DFT results

TASK gives Bi replacing Se (next to 1 Ga and 2 In) in monoclinic ordered In₀.₇₅Ga₀.₂₅Se₀.₅S₀.₅ (space group Cm, no. 8) (1 in 6) a total spin moment ms of the cell of 1 μB and a maximum spin magnetic moment on a single atom of 0.357 μB.

r2SCAN meta-GGA predicts that a neutral vacant In site (site 2 of 4) in monoclinic Al₂In₄P₅As (space group Cm, no. 8) (48-atom cell) has a total spin moment ms of the cell of 3 μB and a maximum spin magnetic moment on a single atom of 0.427 μB.